Calculations on Ni5PdCoFe7 (space group P4mm, no. 99) (biaxial ε∥ = -1%, (001) plane) with GGA-PBEsol yield a volume per atom of 11.0 Å³/atom.
Calculations on Al2ScInN4 (space group P3m1, no. 156) with r2SCAN meta-GGA yield a hole effective mass mh* harmonically averaged over directions of 0.768 m_e.
Calculations on GeZrN2 (space group P4/mmm, no. 123) with PET-OMat-S (machine-learned potential) yield an E_form of -0.57 eV/atom.
Calculations on tantalum arsenide (space group I41md, no. 109) (biaxial ε∥ = -3%, (110) plane) with PET-OMat-S (machine-learned potential) yield a lowest optical phonon frequency at Γ (imaginary shown as negative) of 128.5 cm^-1.
With r2SCAN meta-GGA, we obtain for VAgBa3O6 (space group R-3c, no. 167) a largest local magnetic moment (spin contribution) of 0.000 μ_B.
Calculations on In2Cu9Au (space group P3m1, no. 156) with GGA-PBE yield a volume per atom of 14.8 Å³/atom.
With PBE+D3(BJ), we obtain for VMoS2Se2 (space group P-6m2, no. 187) (biaxial ε∥ = -1.2%, (0001) plane) a cell parameter a of 3.168 Å, a lattice constant c of 12.32 Å, a density ρ of 5.723 g/cm^3, a mean nearest-neighbor separation of 2.428 Å, a minimum distance from V to its nearest neighbors of 2.452 Å and a d_max from V to its first coordination shell of 2.452 Å.
With GGA-PBEsol, we obtain for AlGaIn4Sb6 (space group Cm, no. 8) (+3% uniaxial deformation along [100]) a strain energy Es of 4.179 meV/atom and a σ_uniaxial (tensile > 0) of 1.420 GPa.
With GGA-PBEsol, we obtain for Al3PAs2 (space group P3m1) (-2.4% biaxial strain in the (0001) plane) a volume per atom of 21.3 Å³/atom.
Calculations on RbGeBr2I (space group P4/mmm, no. 123) with PET-OMAD-S (machine-learned potential) yield a lowest optical phonon frequency at Γ (imaginary shown as negative) of -77.28 cm^-1.
Calculations on PtS (space group P42/mmc) with r2SCAN meta-GGA yield an E_form of -0.57 eV/atom. Experimentally, PtS (P42/mmc) has a formation enthalpy of -0.42714 eV/atom (cooperite, 298.15 K).
Calculations on Y3Na3Se5S (space group Cm, no. 8) with CHGNet 0.3.0 (machine-learned potential) yield a volume per atom of 25.6 Å³/atom.
Calculations on SnHfS4 (space group Cmmm, no. 65) (biaxial ε∥ = -1.6%, (001) plane) with MACE-MPA-0 (machine-learned potential) yield a volume per atom of 22.6 Å³/atom.
Calculations on HfSi4C3Ge2 (space group I-4m2, no. 119) with PET-OMat-S (machine-learned potential) yield a volume per atom of 15.4 Å³/atom.
With MACE-MPA-0+D3(BJ) (machine-learned potential), we obtain for Ti3PbBa2O9 (space group P-3m1, no. 164) a volume per atom of 12.7 Å³/atom.
Calculations on Co4Zr4Sb3As (space group P-43m, no. 215) with RPBE yield a hole effective mass mh* harmonically averaged over directions of 1.403 m_e, a VRH shear modulus G of 76.35 GPa, a Hill-averaged Young's modulus of 192.5 GPa, a second-order elastic constant C11 of 258.5 GPa and a second-order elastic constant C12 of 71.95 GPa.